Re3OsN (space group P-3m1) by r2SCAN => volume 13 Å³ per atom
Hg2MnBr6 (space group P-31m, trigonal) by r2SCAN+rVV10 => volume 28 Å³ per atom